Simulation summary

CsCrSb₂S₇ (C2) (↑↑↓ spin order) was studied in LDA, where its largest spin moment on one atom equals 2.718 μB and its energy relative to the parallel start equals 0.405 meV per Cr atom.